{"compound": "missing oxygen atom in a low-density amorphous InGaZnO4 network of 5.24 g/cm³", "system": "E_F at CBM, ½O2 as reference state, 168-atom structure no. 6", "method": "r2SCAN", "remark": "a learned potential made the glass; not checked against measurements", "formation energy at the most stable site in charge state 0 [eV]": 2.77}